DFT results

Q: What does r2SCAN molecular dynamics give for the recoil ejection of ZrCl3 from the surface of monoclinic ZrO2(-111), starting from the bare surface, with 2 Cl put in place of O at 5.3 per nm² (COM kick to ZrCl3 along the outward normal, 3 Zr-Cl bonds to slab, group's Zr at depth 1.59 Å from topmost atom, A_cell = 1.33 nm², T = 0 K) (remark: not checked against measurements; may be off, as the trajectory didn't conserve energy well; the threshold for a recoil of one of its atoms alone could be quite different)?
A: The Eth for ejection of Zr as ZrCl4 is 2.00 eV.

Task: estimate the r2SCAN molecular dynamics result for the recoil ejection of AlCl from the surface of initially bare Al(111), then modified (added Cl: 10.9 per nm²) (kick along the outward normal to the group fragment of 1 Al and 1 Cl as a whole with ligands that it shared with its neighbours, which has 7 Al-Al and 1 Cl-Al bonds to the surface and whose Al lies 5.66 Å below the highest atom, 0.83 nm² cell at 0 K) (remark: this method missed its lab check on differences between elements' cohesive energies; it passes close to another atom; the threshold for a recoil of one of its atoms alone could be quite different).
Answer: threshold recoil energy 3.06 eV and ratio of the recoil energy threshold to the removal energy with atoms held fixed 1.21

Q: What does r2SCAN molecular dynamics give for the recoil ejection of O from the surface of fluorinated (001) surface of monoclinic HfO2 with 7.6 bridging F per nm² (1.06 nm² cell at 0 K, O with 2 O-Hf bonds to the surface lying 0.21 Å below the highest atom, kick at 50° from the outward normal and a random open azimuth) (remark: not checked against measurements; a weaker kick sends it skimming sideways, and might free it in the end)?
A: The threshold recoil energy is 16.0 eV and the ratio of the recoil energy threshold to the removal energy with atoms held fixed is 1.64.

Q: What does r2SCAN molecular dynamics give for the recoil ejection of Si(OH)2 from the surface of amorphous SiO2 bearing OH, reconstructed and then loaded with 0.7 HF per square nanometre (COM kick to Si(OH)2 along the outward normal, 2 Si-O bonds to slab, group's Si at depth 2.52 Å from topmost atom, A_cell = 1.45 nm², T = 0 K) (remark: not checked against measurements; a learned potential made the glass; the threshold for a recoil of one of its atoms alone could be quite different)?
A: The Eth for ejection of Si as SiO(OH)2 is 16.2 eV.